1. Ir/Co3/Ru2 stack under −1% strain: GGA-PBEsol E_strain (magnet + cap) 1.61 J/m²
2. Ru/Co3/Cu1/Ag1 stack under +0.5% strain: GGA-PBEsol E_strain (magnet + cap) 2.24 J/m²
3. Ir/Co2/Os1/Ag1 stack under +0.5% strain: GGA-PBEsol E_strain (magnet + cap) 1.50 J/m²
4. Rh/Ni2/Co1/Re1/Au1/Ag1 stack under +0.8% strain: GGA-PBEsol E_strain (magnet + cap) 2.33 J/m²
5. Pt/Co3/Ag1 stack under −2.5% strain: GGA-PBEsol E_strain (magnet + cap) 2.00 J/m²